formula & symmetry & case & method & remark & result \\
\hline
clean (110) face of GaAs & - & reaction Al(CH3)3(g) → Al(CH3)2* + CH3* (dissociative adsorption; Al(CH3)2 goes to the As atom and CH3 to the Ga atom) at two bonded surface atoms (bare Ga and bare As), A = 1.35 nm² per surface cell & RPBE//r2SCAN+rVV10 & r2SCAN+rVV10 missed its lab check on barriers & activation barrier (from the adsorbed state) 0.11 eV; transition-state energy (relative to the separated reactants) 0.11 eV; reverse barrier 0.13 eV \\
amorphous HfO2 with 6.7 OH per nm² & - & reaction O-H* + HfCp(NMe2)3 → O-Hf(C5H5)(NMe2)2* + HNMe2 (HfCp(NMe2)3 = (cyclopentadienyl)tris(dimethylamido)hafnium) at a full inhibitor layer of iodoethane (bound by EtI → C2H5* + I*; 1.7 per nm²), less one molecule per cell,, 1.19 nm² cell, gas at 10 Pa & transition-state theory on r2SCAN+rVV10 & not checked against measurements; one patch of a glass that a learned potential made; with estimated vibrations & Arrhenius activation energy of the reaction from the adsorbed state (250 °C) 0.45 eV; log10 of the prefactor of the reaction from the adsorbed state in s⁻¹ (250 °C) 11.8; log10 of the rate constant of the reaction from the adsorbed state in s⁻¹ (250 °C) 7.4; log10 of the reaction probability per collision (250 °C) -0.6 \\
Zn(C₂H₅)₂* → Zn(C₂H₅)* + C₂H₅* on Rh(111) & - & - & rev-vdW-DF2 & this method missed its lab check; it probably has a faster way to split; no saddle, as the path falls straight to the products; a reactant or product has no intact minimum & energy of the proposed path's top relative to the gas-phase reactant -1.42 eV \\
amorphous SiO₂ film surface with an areal OH density of 4.1/nm² & - & reaction O-H* + Hf(MeCp)2Me(OMe) → O-Hf(MeCp)2(OMe)* + CH4 (Hf(MeCp)2Me(OMe) = methoxo(methyl)bis(methylcyclopentadienyl)hafnium) at a full inhibitor layer of butylphosphonic acid (bound by BuPO3H2 + OH* → PC4H10O3* + H2O; 3.4 per nm²), less one molecule per cell,, A = 1.45 nm² per cell & r2SCAN+rVV10 & not checked against measurements; a spectator ligand has slipped on or left its metal; one patch of a glass that a learned potential made; the slab has a lower form & transition-state energy (relative to the separated reactants) 0.54 eV; activation barrier (from the adsorbed state) 1.40 eV; shift of the transition-state energy by the inhibitor (inhibited less uninhibited surface, each at its best site) 1.28 eV; reaction energy (from the separated reactants to the adsorbed products) -0.97 eV; reaction energy (from the separated reactants to the separated products) -1.09 eV \\
polar Pca2₁ HfO₂ containing Sc on 6.25% of cation sites together with compensating O-site vacancies on 1.56% of O sites & - & single-domain (001) epitaxial film at -1% in-plane biaxial strain, single Hf₃₀Sc₂O₆₃ SQS, 1 ∥ long axis, 3 ∥ polarization defined relative to the fluorite phase & r2SCAN+rVV10 & not checked against measurements & elastic constant C11 433 GPa; elastic constant C22 413 GPa; elastic constant C33 422 GPa; elastic constant C23 144 GPa; elastic constant C13 134 GPa; elastic constant C12 181 GPa \\
gas-phase dissociative electron attachment e⁻ + InBr3(NHMe2) → InBr3⁻ + HNMe2 & - & - & ωB97M-V//ωB97X-D3(BJ) & not checked against measurements & thermochemical threshold energy at 0 K -0.99 eV \\
Gd-doped m-Hf₀.₅Zr₀.₅O₂ (P21/c), 6.25 cat% Gd, with 1.56% compensating O vacancies & - & on a (001) polar-phase template at -3% epitaxial strain, in its own energetically favored orientation, one Hf₁₅Zr₁₅Gd₂O₆₃ quasirandom configuration & PBEsol & not checked against measurements & mean static permittivity (at fixed strain) 18.1; static permittivity normal to the film (at fixed strain, with its long axis along the film's normal and its twofold axis in the film's plane) 15.8; mean optical permittivity 5.10; lowest principal static permittivity (at fixed strain) 15.6; middle principal static permittivity (at fixed strain) 18.8; highest principal static permittivity (at fixed strain) 20.1 \\
polar orthorhombic (Pca21) HfO2 with Ce on 3.12% of the cation sites & - & stress-free, one quasi-random Hf31CeO64 cell, uniform polarization reversal with oxygen crossing the cation planes, through Pbcm & PBEsol & the same calculation in r2SCAN+rVV10 missed its lab check; real films switch at far lower fields & intrinsic coercive field from the path's steepest slope (forward) 17.5 MV/cm; intrinsic coercive field from the path's steepest slope (backward) 17.5 MV/cm \\
layered hexagonal Al₀.₆₇Sc₀.₃₃N (layers constrained to be planar) doped with 6.25% Ca on the cation sublattice and charge-compensated by 2.08% vacancies on the N sublattice & - & unstressed, disorder represented by a single Al₂₉Sc₁₆Ca₃N₄₇ quasirandom cell & HSE06 on r2SCAN+rVV10 geometries & not checked against measurements & energy relative to the wurtzite phase 63.0 meV per formula unit \\
formation of the loosely bound complex BH(OH₂)⁻ and a free H atom by DEA to BH₂(OH₂) in the gas phase & - & - & CCSD(T)//ωB97X-D3(BJ) & not checked against measurements; the neutral has a lower form & thermochemical threshold energy at 0 K 0.13 eV \\
polar Pca2₁ HfO₂ containing Bi on 6.25% of cation sites together with compensating O-site vacancies on 1.56% of O sites & - & zero stress, single Hf₃₀Bi₂O₆₃ SQS, single domain, axis 1 ∥ long axis, axis 3 ∥ P (fluorite reference) & PBEsol & not checked against measurements & piezoelectric constant e33 -1.28 C/m²; piezoelectric constant e31 -1.69 C/m²; piezoelectric constant e32 -1.47 C/m²; piezoelectric constant e15 -0.29 C/m²; piezoelectric constant e24 0.62 C/m² \\
Ti_ad on the S-terminated surface of free-standing monolayer WSSe (Janus 2H) & - & - & r2SCAN+rVV10 & - & most stable charge with Fermi level in mid gap 0.00 e \\
initially clean Au(100) after adsorption of 5.9 Br atoms per nm² & - & removal of one surface atom as AuBr(g), surface area of 1.34 nm² per cell & r2SCAN+rVV10 & not checked against measurements; an upper bound & removal energy (at the easiest site found, with any ligands taken from the surface) 3.70 eV \\
CH₃F on the Al/Ir-terminated (110) surface of IrAl & - & - & detailed balance with unit sticking on rev-vdW-DF2 & this method missed its lab check on binding energies & log10 of the desorption rate constant in s⁻¹ (200 °C) 12.2; log10 of the desorption rate constant in s⁻¹ (300 °C) 12.6; log10 of the desorption rate constant in s⁻¹ (400 °C) 12.8 \\
neutral Ar atom interacting with a neutral W atom in vacuum & - & pair potential normalized to the Coulomb repulsion of the bare nuclei, lowest electronic state obtained & scalar-relativistic r2SCAN & not checked against measurements & screening function (0.3 Å apart) 0.121; screening function (0.35 Å apart) 0.0941; screening function (0.4 Å apart) 0.0743; screening function (0.45 Å apart) 0.0587; screening function (0.5 Å apart) 0.0468; screening function (0.6 Å apart) 0.0310 \\
m-phase HfO₂ (P21/c) with a titanium content of 12.5% of all cations & - & on a (001) polar-phase template at -2% epitaxial strain, in its own energetically favored orientation, one Hf₂₈Ti₄O₆₄ quasirandom configuration & r2SCAN+rVV10 & - & density 9.869 g/cm³; effective polar phonon frequency 354 cm-1 \\
Cu2O(100) with 5.6 bridging OH per nm² (a model of copper's native oxide) & - & tricarbonyl(trimethylenemethane)ruthenium adsorbed, 1.43 nm² cell, gas at 10 Pa & transition-state theory on optB88-vdW//r2SCAN+rVV10 & not checked against measurements & log10 of the equilibrium fractional coverage by the intact molecule, ignoring reactions (250 °C) -6.7 \\
am-Al₂O₃ with 7.2 F per nm² of surface & - & reaction Al(HCOO)3* → Al vacancy + Al(HCOO)3(g) at a top Al atom (originally bonded to 2 O and 2 F), surface area of 1.11 nm² per cell & r2SCAN+rVV10 & not checked against measurements; one patch of a glass that a learned potential made; the surface is metastable, as it has a lower form & desorption energy of the etch product 3.52 eV \\
Al₃Sc & Pm3̄m, no. 221 & suspended 0.92 nm diameter [100]-oriented nanowire, 16-atom Al₁₂Sc₄ repeat unit & PBEsol on rescaled r2SCAN geometries & - & density of states at the Fermi level 0.389 states/(eV atom) \\
Ca₂MgPd₂ & Immm, no. 71 & - & r2SCAN + Boltzmann transport & this method missed its lab check & phonon-limited resistivity at 373 K (along a) 7.72 μΩ cm; phonon-limited resistivity at 373 K (along b) 9.12 μΩ cm; phonon-limited resistivity at 373 K (along c) 11.3 μΩ cm; phonon-limited resistivity at 373 K (averaged over directions) 9.15 μΩ cm \\
an isolated pair of neutral Tc and Tl atoms & - & lowest electronic state found, relative to the separate atoms & scalar-relativistic MP2 & not checked against measurements; lacks spin-orbit coupling, which matters here & interaction energy (1.8 Å apart) 9.343 eV; interaction energy (2 Å apart) 3.521 eV; interaction energy (2.2 Å apart) 0.952 eV; interaction energy (2.4 Å apart) -0.163 eV \\
reaction SiHOH* → OH* + SiH* on Mo/Si-terminated tetragonal MoSi2(110) & - & - & rev-vdW-DF2 & not checked against measurements & reaction energy (each species adsorbed separately) 0.17 eV \\
short-circuited Zr(0001)/wurtzite AlN(0001)/Zr(0001) capacitor & - & 8 cation planes thick, hcp Zr strained to fit the film, single domain & PBEsol in Quantum ESPRESSO on r2SCAN+rVV10 geometries & not checked against measurements; an electrode reconstructed; an interface reacted & out-of-plane electric field in the film (negative if it opposes the polarization) 2.6 MV/cm \\
ZrO₂ in the monoclinic P21/c phase with cation-site fractions of 6.25% La and 3.12% Ti and a compensating O-site vacancy fraction of 1.56% & - & unstressed, disorder represented by a single Zr₂₉La₂TiO₆₃ quasirandom cell & r2SCAN+rVV10 & not checked against measurements & mean optical permittivity 4.88 \\
wurtzite ZnO with Mg on 58.3% of the cation sites & - & stress-free, one quasi-random Mg28Zn20O48 cell, lowest unconstrained path found for polarization reversal in 48 formula units & PBEsol & not checked against measurements; its saddle is one of uniform reversal & switching barrier 26.4 meV per formula unit \\
amorphous silicon oxycarbide with 9% C and no H (modelled as Si42C10O64) & - & reaction Si-O + NH3 → Si-NH2 + H-O of one molecule with one Si-O bond, at one 1.61 Å bond picked as typical, with the attacked Si bonded to 4 O, and the leaving O to 2 Si at an angle of 129° to the bond & rev-vdW-DF2 on r2SCAN+rVV10 geometries & the same calculation in r2SCAN+rVV10 missed its lab check on reaction energies; the glass is a bond-switching model; the attacked bond doesn't fully break & reaction energy (from the free gas and the empty glass, negative if favourable) 0.91 eV \\
the aqueous cleavage of the B-N bond of B(OH)2-NHSiH3 (a cluster model of SiBN) by HF & - & 3 further explicit waters, etchant at 1 mol/L, associative path & ωB97M-V/C-PCM//B3LYP-D4 & this method missed its lab check & Gibbs energy of the product complex relative to the separated reactants (25 °C) -0.5 kJ/mol \\
addition channel of the gas-phase MoO₂F₂ + SiH₂Cl₂ reaction leading to MoO(SiH₂ClO)ClF₂ & - & - & ωB97X-D3(BJ) & - & reaction entropy at 298 K and 1 bar -167.2 J/(mol K); zero-point contribution to the reaction enthalpy 5.3 kJ/mol \\
MoZn₇ & Fm3̄m, no. 225 & - & r2SCAN+rVV10//rev-vdW-DF2 & not checked against measurements & formation energy -0.01 eV per atom \\
CH₃CHI adsorbed on the Mo(110) surface with 2.3 preadsorbed acetylacetonate ligands per nm² & - & 1.75 nm² cell, acac: acetylacetonate & rev-vdW-DF2 & this method missed its lab check on clean surfaces; an adsorbed state may be short-lived & formation energy (against CH4(g), HI(g) and H2(g)) 1.32 eV \\
MoC & P-6m2 & Mo migration by the vacancy mechanism, self-diffusion & RPBE on r2SCAN geometries & not checked against measurements; activation energies built on it missed their lab check & migration barrier (in all three dimensions) 3.02 eV \\
amorphous InGaZnO₄ generated with a cooling rate of 3 K/ps & - & O atom (neighbours Ga at 2.04 Å (which has 5 O), In at 2.09 Å (5 O), In at 2.19 Å (6 O), In at 2.32 Å (4 O); 2.78 Å from the defect) at an O vacancy (charge +1; the missing O was bonded to 1 In, 1 Ga and 1 Zn; nearest metals In at 2.0 Å, Zn at 2.0 Å, Ga at 2.6 Å, Ga at 3.2 Å and In at 3.8 Å) & HSE06 on r2SCAN geometries & a learned potential made the glass; it may ionize in a larger cell; this form is never the stable one in HSE06 & net s spin on the atom (in its PAW sphere) 0.007 electrons; net p spin on the atom (in its PAW sphere) 0.029 electrons \\